First-principles data

When LiCaBN2 (space group I-4m2) is calculated with HSE06, the compression modulus is 65 GPa.
We ran HSE06 on tetragonal Ir1 Ti5 W4 (space group P4/mmm) and found that its compression modulus is 217 GPa.
When hexagonal In3 Pt1 Rh2 Y3 (space group P-62m) is calculated with PET-OMat-S (machine-learned potential), the compression modulus is 92 GPa.
When HfPd4Ga3 (space group R-3m) is calculated with PET-OMAD-S (machine-learned potential), the compression modulus is 147 GPa.